## MgAgCl3 (P21/m)
PET-OMAD-S (machine-learned potential) results
θ$_{D}$ from elastic constants: 184.4 K

## In$_{4}$N$_{3}$P (Cm, No. 8), (001)-plane biaxial strain: +1.6%
GFN1-xTB (tight binding) results
ΔE vs. the undeformed cell: 3.399 meV/atom
mean in-plane stress (negative in compression): 1.734 GPa